DFT-r2SCAN run on monoclinic ZrO2 [P21/c], Ge on Zr's site next to N on O's site, charge +1, on the O site with 3 Zr at 2.05 to 2.16 Å (remark: such values missed their lab check, which had only other elements) finished: initial-state Zr 3d binding-energy shift from the perfect crystal (one atom 2.7 Å from the defect's centre) = 0.17 eV, initial-state Zr 3d binding-energy shift from the perfect crystal (one atom 3.1 Å from the defect's centre) = -0.07 eV, initial-state Zr 3d binding-energy shift from the perfect crystal (one atom 3.3 Å from the defect's centre) = 0.41 eV
DFT-r2SCAN run on hafnium zirconate (HfZrO4) [Pc], pair made of a Mg-for-Hf substitution and a Ti-for-Hf substitution, ferroelectric orthorhombic phase with alternating (001) planes of Hf and Zr, q = -2 (remark: such values missed their lab check, which had only other elements) finished: initial-state Zr 3d binding-energy shift from the perfect crystal (one atom 3.3 Å from the defect's centre) = -0.45 eV